Simulation summary

formula & functional & computed band gap [eV] & lab value \\
\hline
A15 W3Si & HSE06 & 0.00 & band gap = 0 eV (A15, a metal, no gap) \\